HSE06 on r2SCAN geometries predicts that an O atom (bonded to 3 In and 1 Zn; 2.93 Å from the defect) at an O vacancy (charge 0; the missing O was bonded to 1 In, 1 Ga and 1 Zn; nearest metals Ga at 1.6 Å, In at 2.4 Å, Zn at 2.5 Å, Zn at 2.8 Å and In at 3.0 Å) in melt-quenched amorphous InGaZnO4 (quench rate 270 K/ps) (remark: such values missed their lab check; a learned potential made the glass; it may ionize in a larger cell) has a NQCC C_Q for ¹⁷O of 1.65 MHz.